DFT results

Q: What does PBEsol on HSE06 geometries give for a Mg–vacancy defect pair (MgSi–VO) in quartz (SiO<sub>2</sub>) [P3<sub>2</sub>21] (charge +1, spin 1/2, about C1 symmetry, nucleus: Si with 4 O at 1.58 to 1.81 Å, part of the defect, 5.81 Å from the atom with the most spin) (remark: HSE06, which gave the structure, may spread the hole too far)?
A: The net spin within the atom's Voronoi cell is 0.000 electrons.

Q: What does HSE give for a Si atom occupying an Al lattice site (SiAl) in AlN (charge 0, spin 1/2, about Cs symmetry, nucleus: Si with 4 N at 1.80 to 1.89 Å, part of the defect and with the most spin) (remark: this charge is never the stable one)?
A: The net spin within the atom's Voronoi cell is 0.233 electrons, the net s-electron spin within the atom's projector augmented-wave sphere is 0.012 electrons, the site-projected net spin of p character (PAW sphere) is 0.050 electrons and the d-projected spin magnetization within the atom's PAW sphere is 0.027 electrons.

Task: estimate the HSE result for a Cr atom occupying a Hf lattice site (CrHf) in monoclinic HfO<sub>2</sub> (charge -1, spin 3/2, about C1 symmetry, nucleus: Cr with 6 O at 1.92 to 2.23 Å, part of the defect and with the most spin).
Answer: net spin within the atom's Voronoi cell 2.891 electrons, net s-electron spin within the atom's projector augmented-wave sphere 0.023 electrons, site-projected net spin of p character (PAW sphere) 0.024 electrons and d-projected spin magnetization within the atom's PAW sphere 2.843 electrons

Task: estimate the DD-PBE0 on HSE06 geometries result for O on N's site next to a vacancy of N in Si2N2O [Cmc21] (charge +1, spin 1/2, about C1 symmetry, nucleus: Si with 1 O at 1.63 Å and 1 N at 1.74 Å, 2.56 Å from the atom with the most spin) (remark: this charge is never the stable one).
Answer: net spin within the atom's Voronoi cell 0.228 electrons

Task: estimate the HSE result for a P–P defect pair (PSi–PSi) in beta-Si<sub>3</sub>N<sub>4</sub> (charge +1, spin 1/2, about C1 symmetry, nucleus: Si with 4 N at 1.73 to 1.76 Å, 2.94 Å from the atom with the most spin) (remark: this charge is never the stable one).
Answer: net spin within the atom's Voronoi cell 0.004 electrons, net s-electron spin within the atom's projector augmented-wave sphere 0.002 electrons, site-projected net spin of p character (PAW sphere) 0.001 electrons and d-projected spin magnetization within the atom's PAW sphere 0.001 electrons

Q: What does r²SCAN on HSE06 geometries give for interstitial Hf in diamond cubic Si [Fd-3m] (charge +2, spin 1, about C3v symmetry, nucleus: Si with 4 Si at 2.35 to 2.36 Å, 5.96 Å from the atom with the most spin, mean of 3 alike) (remark: the ground state is unsure)?
A: The net spin within the atom's Voronoi cell is 0.007 electrons.

Task: estimate the r²SCAN on HSE06 geometries result for a P–O defect pair (P<sub>Si</sub>–O<sub>i</sub>) in 4H-SiC (4H polytype, charge 0, spin 1/2, on the hexagonal site of Si, about Cs symmetry, nucleus: C with 4 Si at 1.88 to 1.89 Å, 4.43 Å from the atom with the most spin, mean of 2 alike) (remark: this charge is never the stable one).
Answer: net spin within the atom's Voronoi cell 0.011 electrons

Q: What does HSE give for a Cu atom occupying a Ti lattice site (CuTi) in anatase TiO<sub>2</sub> [I4<sub>1</sub>/amd] (charge +2, spin 5/2, about Cs symmetry, nucleus: Ti with 6 O at 1.83 to 2.32 Å, 3.33 Å from the atom with the most spin) (remark: a lower, rearranged state exists)?
A: The net spin within the atom's Voronoi cell is -0.037 electrons, the net s-electron spin within the atom's projector augmented-wave sphere is -0.002 electrons, the site-projected net spin of p character (PAW sphere) is -0.005 electrons and the d-projected spin magnetization within the atom's PAW sphere is -0.035 electrons.

Q: What does HSE give for a Mg atom occupying a Sn lattice site (MgSn) in tetragonal rutile SnO<sub>2</sub> (charge -1, spin 1/2, about Cs symmetry, nucleus: Sn with 6 O at 2.01 to 2.08 Å, 4.66 Å from the atom with the most spin)?
A: The net spin within the atom's Voronoi cell is 0.000 electrons.

Task: estimate the HSE result for a Zn–Zn defect pair (ZnGa–ZnGa) in InGaZnO<sub>4</sub> [P2/m] (Ga and Zn ordered in rows, charge +1, spin 3/2, about Cs symmetry, nucleus: Ga with 5 O at 1.84 to 2.15 Å, 3.97 Å from the atom with the most spin, mean of 2 alike).
Answer: net spin within the atom's Voronoi cell -0.010 electrons, net s-electron spin within the atom's projector augmented-wave sphere -0.004 electrons, site-projected net spin of p character (PAW sphere) -0.009 electrons and d-projected spin magnetization within the atom's PAW sphere -0.001 electrons

Task: estimate the DD-PBE0 on HSE06 geometries result for interstitial P (P<sub>i</sub>) in InP (charge +2, spin 1/2, about C3v symmetry, nucleus: P with 3 P at 2.34 Å and 3 In at 2.91 Å, part of the defect and with the most spin) (remark: this charge is never the stable one).
Answer: net spin within the atom's Voronoi cell 0.471 electrons

Task: estimate the HSE result for C in an interstitial position (C<sub>i</sub>) in zinc-blende SiGe (an ordered alloy, charge +1, spin 1/2, about C2v symmetry, nucleus: C with 2 Si at 1.84 Å and 1 Ge at 1.88 Å, part of the defect and with the most spin) (remark: sensitive to the k-mesh).
Answer: net spin within the atom's Voronoi cell 0.585 electrons, net s-electron spin within the atom's projector augmented-wave sphere 0.019 electrons and site-projected net spin of p character (PAW sphere) 0.295 electrons